{"compound": "second TS in the Si-Ge bond-breaking reaction of the SiGe model cluster Si(GeH3)(OH)2-GeH3 with HF2⁻(aq)", "system": "2 further explicit waters, etchant at 1 mol/L, associative path; at this point: Si-Ge breaks", "method": "ωB97M-V/SMD//B3LYP-D4", "Wiberg bond index of the Si–Ge bond to the leaving group": 0.27, "IAO atomic charge at the Si centre [e]": 1.50, "IAO-derived partial atomic charge on the Ge being displaced [e]": -0.33}
{"compound": "intermediate in the aqueous oxidation of the Si-Ge bond of Si(GeH3)(OH)F-GeH3 (a cluster model of SiGe) by peracetic acid", "system": "3 further explicit waters, etchant at 1 mol/L, multistep oxidation; at this point: adduct", "method": "ωB97M-V/SMD//B3LYP-D4", "Wiberg bond index of the Si–Ge bond to the leaving group": 0.86, "IAO atomic charge at the Si centre [e]": 1.22, "IAO-derived partial atomic charge on the Ge being displaced [e]": 0.14}
{"compound": "initial intermediate in aqueous-phase Si–Ge bond breaking by OH⁻ in the SiH2(GeH3)–GeH3 cluster model of SiGe", "system": "no further explicit waters, etchant at 1 mol/L, associative path; at this point: adduct", "method": "ωB97M-V/SMD//B3LYP-D4", "Wiberg bond index of the Si–Ge bond to the leaving group": 0.60, "IAO atomic charge at the Si centre [e]": 0.71, "IAO-derived partial atomic charge on the Ge being displaced [e]": -0.06, "Si–O Wiberg index for the newly created bond": 0.63}
{"compound": "second transition state in the aqueous oxidation of the Si-Ge bond of Si(OH)-Ge at a corner of a ten-atom cage cut from silicon and capped with H, as on a (111) face, with Si elsewhere (a cluster model of SiGe) by peracetic acid", "system": "3 further explicit waters, etchant at 1 mol/L, multistep oxidation; at this point: Ge-O forms, Si-Ge breaks and O-O breaks", "method": "ωB97M-V/SMD//B3LYP-D4", "Wiberg bond index of the Si–Ge bond to the leaving group": 0.75, "IAO atomic charge at the Si centre [e]": 0.83, "IAO-derived partial atomic charge on the Ge being displaced [e]": 0.02}
{"compound": "intermediate formed when H2O2 oxidizes the Si-Ge bond of the SiGe model cluster Si(GeH3)(OH)F-GeH3 in water", "system": "3 further explicit waters, etchant at 1 mol/L, multistep oxidation; at this point: adduct", "method": "ωB97M-V/SMD//B3LYP-D4", "Wiberg bond index of the Si–Ge bond to the leaving group": 0.86, "IAO atomic charge at the Si centre [e]": 1.22, "IAO-derived partial atomic charge on the Ge being displaced [e]": 0.13}